Within PET-OMAD-S (machine-learned potential), CsCl-type LiPd (Pm-3m) is found to have a VRH shear modulus G of 34.45 GPa, a Young's modulus (Voigt–Reuss–Hill average) of 90.69 GPa, an elastic constant C11 of 109.8 GPa, an elastic constant C12 of 68.40 GPa, an elastic constant C44 of 48.46 GPa and a highest Γ-point phonon frequency of the simulation cell of 425.7 cm-1. Mg6Se5O (P31m) was studied in GGA-PBEsol, where its VRH shear modulus G equals 16.46 GPa, its Young's modulus (Voigt–Reuss–Hill average) equals 44.92 GPa, its highest Γ-point phonon frequency of the simulation cell equals 471.2 cm-1, its E_mix (ref. MgSe and MgO, both P63mc) equals 49.34 meV per atom, its ν_H equals 0.364 and its polycrystalline longitudinal sound velocity equals 4.796 km s⁻¹. Si4Sr3Y (#8) was studied in PET-OMAD-S (machine-learned potential), where its VRH shear modulus G equals 29.27 GPa, its Young's modulus (Voigt–Reuss–Hill average) equals 73.63 GPa, its highest Γ-point phonon frequency of the simulation cell equals 354.3 cm-1, its E_mix (ref. YSi and SrSi, both Cmcm) equals 65.11 meV per atom, its ν_H equals 0.258 and its polycrystalline longitudinal sound velocity equals 4.821 km s⁻¹. Within SevenNet-0 (machine-learned potential), Ca3InO (#221) is found to have a VRH shear modulus G of 30.19 GPa, a Young's modulus (Voigt–Reuss–Hill average) of 75.78 GPa, an elastic constant C11 of 82.48 GPa, an elastic constant C12 of 36.06 GPa, an elastic constant C44 of 36.00 GPa and a ν_H of 0.255. Al2AuTi (#123) was studied in MACE-MPA-0 (machine-learned potential), where its VRH shear modulus G equals 70.64 GPa, its Young's modulus (Voigt–Reuss–Hill average) equals 180.1 GPa, its elastic constant C11 equals 205.8 GPa, its elastic constant C12 equals 87.81 GPa, its elastic constant C13 equals 102.7 GPa and its elastic constant C33 equals 202.3 GPa. Within PET-OMAD-S (machine-learned potential), CaCl4InTl (#8) is found to have a VRH shear modulus G of 7.48 GPa, a Young's modulus (Voigt–Reuss–Hill average) of 18.55 GPa, a highest Γ-point phonon frequency of the simulation cell of 237.5 cm-1, a ν_H of 0.240, a polycrystalline longitudinal sound velocity of 2.316 km s⁻¹ and a transverse acoustic velocity v_T in polycrystalline form of 1.354 km s⁻¹. Cu3PTe4 (#215) was studied in PET-MAD-S 1.6 (machine-learned potential), where its VRH shear modulus G equals 19.58 GPa, its Young's modulus (Voigt–Reuss–Hill average) equals 52.52 GPa, its elastic constant C11 equals 72.34 GPa, its elastic constant C12 equals 46.53 GPa, its elastic constant C44 equals 25.88 GPa and its ν_H equals 0.341. Within SevenNet-0 (machine-learned potential), NbTaW10 (#2) is found to have a VRH shear modulus G of 32.82 GPa, a Young's modulus (Voigt–Reuss–Hill average) of 94.78 GPa, a highest Γ-point phonon frequency of the simulation cell of 189.8 cm-1, an E_mix (ref. TaW5 and NbW5, both C2/m) of -0.642 meV per atom, a ν_H of 0.444 and a polycrystalline longitudinal sound velocity of 4.284 km s⁻¹. Within GGA-PBEsol, O3ZnZr (#148) is found to have a VRH shear modulus G of 38.84 GPa, a Young's modulus (Voigt–Reuss–Hill average) of 108.1 GPa, an elastic constant C11 of 289.4 GPa, an elastic constant C12 of 170.2 GPa and an elastic constant C13 of 99.69 GPa. Within PET-OMAD-S (machine-learned potential), AuCa2N (#160) is found to have a VRH shear modulus G of 30.72 GPa, a Young's modulus (Voigt–Reuss–Hill average) of 78.52 GPa, an elastic constant C11 of 97.61 GPa, an elastic constant C12 of 41.91 GPa, an elastic constant C13 of 35.52 GPa and an elastic constant C33 of 109.8 GPa. Within r²SCAN, Cs3F6Ga (#2) is found to have a VRH shear modulus G of 5.61 GPa, a Young's modulus (Voigt–Reuss–Hill average) of 15.98 GPa, a highest Γ-point phonon frequency of the simulation cell of 523.9 cm-1, a ν_H of 0.424, a polycrystalline longitudinal sound velocity of 3.014 km s⁻¹ and a transverse acoustic velocity v_T in polycrystalline form of 1.095 km s⁻¹. Within GGA-PBEsol, F6InY (#225) is found to have a VRH shear modulus G of 32.39 GPa, a Young's modulus (Voigt–Reuss–Hill average) of 86.12 GPa, an elastic constant C11 of 216.7 GPa, an elastic constant C12 of 17.96 GPa and an elastic constant C44 of 11.66 GPa.